Calculated properties

According to r²SCAN, the (010) facet of silver pyrosulfate (Ag2S2O7) in P-1 (terminated by O over O) has a direction-averaged surface stress (tensile positive) of 0.5 N/m. At the r²SCAN level, the (310) surface of NiCoCr4S8 in F-43m (ending in half a plane of Cr2S4 over 2 S) shows a direction-averaged surface stress (tensile positive) of -0.3 N/m. At the r²SCAN level, the (010) surface of Co6Ge2B in Amm2 (ending in Co over Ge) shows a direction-averaged surface stress (tensile positive) of 2.8 N/m. At the r²SCAN level, Ta3Sn(211) in Pm-3n (terminated by Ta over TaSn) shows a direction-averaged surface stress (tensile positive) of 1.9 N/m. At the r²SCAN level, VIrGe(100) in F-43m (terminated by half a plane of Ir over VGe) shows a direction-averaged surface stress (tensile positive) of 2.8 N/m. According to r²SCAN, the (111) surface of InCr2Se4 in Fd-3m (ending in half a plane of Cr over In) has a direction-averaged surface stress (tensile positive) of 0.8 N/m. At the r2SCAN+rVV10 level, cubic cesium silver bismuth bromide(110) (terminated by half a plane of Br over Cs2AgBiBr2) shows a direction-averaged surface stress (tensile positive) of 0.2 N/m. According to r2SCAN+U, the (001) surface of Ba2MnTaO6 in I4/mmm (ending in half a plane of Ba over O) has a direction-averaged surface stress (tensile positive) of -0.2 N/m. At the r²SCAN level, Cu2Sb-type manganese aluminum germanide(001) in P4/nmm (terminated by Al over Ge) shows a direction-averaged surface stress (tensile positive) of 0.5 N/m. According to r²SCAN, ScNb4C4(310) in I4/m (terminated by Nb over ScNb2C4) has a direction-averaged surface stress (tensile positive) of 3.4 N/m. At the r²SCAN level, the (111) surface of gamma′-Ni3Al in Pm-3m (ending in Ni3Al over Ni3Al) shows a direction-averaged surface stress (tensile positive) of 2.0 N/m. According to r²SCAN, the (111) surface of Cu2O in Pn-3m (ending in O over 4 Cu) has a direction-averaged surface stress (tensile positive) of 1.2 N/m. According to r²SCAN, the (010) surface of YAlSi in Cmcm (ending in half a plane of Al over Si) has a direction-averaged surface stress (tensile positive) of 0.3 N/m. According to r²SCAN, AlB2-type scandium diboride(0001) (terminated by half a plane of Sc over 2 B) has a direction-averaged surface stress (tensile positive) of 2.4 N/m. At the r²SCAN level, the (100) surface of RhZn13 in C2/m (ending in Zn over 2 Zn) shows a direction-averaged surface stress (tensile positive) of 1.7 N/m. According to r²SCAN, B1 silver chloride(110) (terminated by AgCl over AgCl) has a direction-averaged surface stress (tensile positive) of -0.2 N/m.